r2SCAN ΔSCF on r2SCAN+rVV10 geometries run on hydroxylated α-cristobalite SiO2(101) (single silanols, 4.9 OH/nm²), O atom (in AlCl3HHfO2; bonded to Al and Hf) of the adsorbed product of the step Al-O-H* + HfCl4 → Al-O-HfCl3* + HCl (earlier: AlMe3 monomer binds at O-H and loses Me as CH4, then H2O replaces the grafted group's Me with OH, releasing CH4 (twice)), θ = 0.61 nm⁻² (remark: its lab check passed, but had no case like this; the product may have lower forms) finished: BE(O 1s) relative to E_vac of the surface prior to adsorption (single-line experimental calibration) = 536.57 eV, O 1s core-level shift with respect to the substrate line = -1.40 eV, O 1s core-level shift excluding final-state screening, relative to the same line of the substrate = -0.66 eV, O 1s XPS shift due to final-state effects, measured from the substrate's own peak = -0.74 eV
RPBE ΔSCF on r2SCAN+rVV10 geometries run on Mo(110), with half a layer of O in threefold hollows (2×1), O atom (bonded to C, and to Mo of the surface) of intact adsorbed tricarbonyl(2,3-dimethylbutadiene)ruthenium, coverage 0.89 per nm² (remark: its lab check passed, but had no case like this; at best metastable, as a reacted form is lower) finished: O 1s BE (vs. E_F, one-point calibration to experiment) = 530.74 eV
PBEsol ΔSCF on r2SCAN+rVV10 geometries run on amorphous InGaZnO4 surface at a coverage of 6.9 OH per nm², surface O atom (bonded to H and Ga, and to Ga of the adsorbate; donating an H bond to O; 0.2 Å below the adsorbate-free surface's top heavy atom) beside intact adsorbed GaEt3, θ = 0.86 nm⁻² (remark: its lab check passed, but had no case like this; one small patch, and a learned potential made the glass; the surface is metastable, as it has a lower form) finished: BE(O 1s) relative to E_vac of the surface prior to adsorption (single-line experimental calibration) = 536.62 eV, O 1s core-level shift with respect to the substrate line = 1.97 eV
PBEsol ΔSCF on r2SCAN+rVV10 geometries run on (0001)-oriented 4H-SiC with all top-layer Si atoms capped 1:1 by H, O atom (in H3O4Ru; bonded to Ru) of reacted RuO4 (split into ORu (on C and Si) and 3 × OH (with H from the slab, on Si)), θ = 1.02 nm⁻² (remark: its lab check passed, but had no case like this; other products may be lower) finished: BE(O 1s) relative to E_vac of the surface prior to adsorption (single-line experimental calibration) = 534.56 eV
PBEsol ΔSCF on r2SCAN+rVV10 geometries run on hydroxylated wz-ZnO(0001) (5.6 μ-OH nm⁻²), O atom (in C2H3O2; bonded to C, and to Zn of the surface; one of 2 alike) of reacted acetic acid (split into C2H3O2 (on Zn) and H (on O)), θ = 0.92 nm⁻² (remark: the slab has an unscreened polarization field; the slab's own field lowers the top's lines by roughly 0.2 eV against the substrate's; other products may be lower) finished: BE(O 1s) relative to E_vac of the surface prior to adsorption (single-line experimental calibration) = 535.23 eV, O 1s core-level shift with respect to the substrate line = 1.71 eV
r2SCAN ΔSCF on r2SCAN+rVV10 geometries run on amorphous Al2O3 surface at a coverage of 7.2 OH per nm², surface O atom (bonded to 3 Al; accepting an H bond from O; 2.9 Å below the adsorbate-free surface's top heavy atom) beside intact adsorbed SiH2I2, θ = 0.90 nm⁻² (remark: its lab check passed, but had no case like this; one small patch, and a learned potential made the glass; the surface is metastable, as it has a lower form; partly dissociated, with a bond stretched by over 18%; a bond of the surface opens) finished: BE(O 1s) relative to E_vac of the surface prior to adsorption (single-line experimental calibration) = 536.08 eV, O 1s core-level shift with respect to the substrate line = 0.04 eV, O 1s core-level shift excluding final-state screening, relative to the same line of the substrate = 0.00 eV, O 1s XPS shift due to final-state effects, measured from the substrate's own peak = 0.04 eV
HSE06 ΔSCF on r2SCAN+rVV10 geometries run on gaseous tetraethoxohafnium (Hf(OEt)4), O atom (bonded to C and Hf; one of 4 alike), isolated-molecule calculation (remark: its lab check passed, but lacked some of these elements) finished: O 1s binding energy (referenced to the vacuum level, calibrated to one measured line) = 536.55 eV, ΔBE(O 1s) vs. gas-phase H2O (reference O bonded to 2 H) = -3.35 eV
r2SCAN ΔSCF run on W(110)/m-HfO2(010)/W(110) (+5.6 O/nm²), O atom (bonded to 4 Hf at 2.12 to 2.39 Å; 3.5 Å from the defect's centre; 4.1 Å into the monoclinic HfO2(010) from the electrode's outer plane) at N on O's site (1.7 Å into the monoclinic HfO2(010) from the electrode's outer plane) in a stack (remark: atoms' shifts narrowly missed their lab check; one small model of the interface; the oxide's binding energies are probably too high) finished: O 1s BE (vs. E_F, calibrated to one measured line) = 531.42 eV